| Compound | Case | Theory | Remark | Solute binding energy relative to a substitutional site in bulk Mo, negative if bound [eV] |
|---|---|---|---|---|
| Hf at the Σ13 (510)[001] symmetric tilt grain boundary in bcc Mo | substituted for Mo where the boundary is most open, one solute atom per 0.76 nm² of grain boundary | r2SCAN | this method missed its lab check | -1.05 |